{"formula": "HfZr2Cr2N5", "sg": "#12", "case": "neutral Zr monovacancy, 30-atom cell, from the pure elements", "xc": "DFT (r2SCAN)", "formation energy [eV]": 2.42}
{"formula": "TiNiAs (100) surface", "sg": "#62", "case": "12.3 Å film", "xc": "MS1", "density of states within about 0.2 eV of the Fermi level [states/eV per atom]": 0.647}
{"formula": "Ti2NbZn3 (110) surface", "sg": "#123", "case": "4.0 Å film", "xc": "r2SCAN+D3(BJ)", "surface energy [J/m2]": 2.23}
{"formula": "Cs2LuAgCl6", "sg": "#225", "xc": "DFT (r2SCAN)", "lattice constant a [Å]": 10.63, "experiment": "a = 10.626 Å (elpasolite (cubic K2NaAlF6 type), powder X-ray diffraction)"}
{"formula": "TiZnGa (11-20) surface", "sg": "#187", "case": "8.4 Å film", "xc": "HSEsol", "calculated band gap [eV]": 0.00}
{"formula": "ordered In0.375Ga0.625Se0.75S0.25", "sg": "#6", "case": "neutral Se monovacancy (site 5 of 6), 32-atom cell, from the pure elements", "xc": "HSE06+D3(BJ)", "remark": "doubtful: it includes the strain energy of another functional's geometry", "formation energy [eV]": 2.53}
{"formula": "Hg2Zn5S6Te", "sg": "#160", "case": "Bi at the S position (site 2 of 6), 1 in 18", "xc": "DFT (r2SCAN)", "remark": "doubtful: the moment doesn't fit the electron count, so bands are partly filled on this k-mesh", "net spin moment of the cell [μB]": 0.558, "largest spin moment on one atom [μB]": 0.123}
{"formula": "VMoAs4", "sg": "Cm", "case": "P substituting for As (next to 3 As, 2 Mo and 1 V), 1 in 24", "xc": "optPBE-vdW", "substitution energy [eV]": -0.33}
{"formula": "TaRuCoZn", "sg": "#216", "case": "Pt at the Ru position, 1 in 8", "xc": "DFT (PBEsol)", "density of states within about 0.4 eV of the Fermi level [states/eV per atom]": 0.459}
{"formula": "Hf5RuRh4", "case": "film, in (110) orientation,, about 9 Å thick, with Cu for the outermost Rh", "xc": "DFT (PBEsol)", "density of states within about 0.2 eV of the Fermi level [states/eV per atom]": 1.017}
{"formula": "HfSn2S4Se2", "sg": "#12", "case": "2D form, 2 layers", "xc": "BEEF-vdW", "electron affinity [eV]": 5.86}
{"formula": "tungstenite (tungsten disulfide)", "sg": "#194", "case": "Sn at the S position, 1 in 16", "xc": "HSE06+D3(BJ)", "calculated widest gap near the Fermi level [eV]": 0.522, "calculated gap between filled and empty levels [eV]": 0.000, "experiment": "undoped WS2 (2H, P63/mmc): band gap = 1.4 eV (bulk, indirect)"}
{"formula": "BaAg4Sb2 (100) surface", "sg": "#136", "case": "8.5 Å film", "xc": "r2SCAN+SOC", "density of states within about 0.2 eV of the Fermi level [states/eV per atom]": 0.228}
{"formula": "Pb3ZnSTe3 (110) surface", "sg": "#38", "case": "10.3 Å film", "xc": "hybrid DFT (HSE06)", "calculated smallest direct gap [eV]": 1.624}
{"formula": "Na5NpO6", "sg": "#12", "case": "neutral Np-on-Na antisite (site 2 of 3), 36-atom cell", "xc": "PBE0-1/3", "calculated gap between filled and empty levels [eV]": 3.103, "net spin moment of the cell [μB]": 6, "largest spin moment on one atom [μB]": 2.470}
{"formula": "Li2BaMg2Si2 (10-10) surface", "sg": "#166", "case": "6.5 Å film", "xc": "rMS-RPBEl", "remark": "doubtful: it includes the strain energy of another functional's geometry", "surface energy [J/m2]": 0.90}